DFT results

1. FeSb2O6 (P42/mnm), neutral O vacancy (V_O) (site 1 of 2), relative to the pure elements, supercell of 36 atoms: DFT (PBEsol) formation energy 2.80 eV
2. In6NP4As (P3m1), neutral In on the P site (In_P) (site 4 of 4), relative to the pure elements, supercell of 36 atoms: DFT (r2SCAN) formation energy 2.69 eV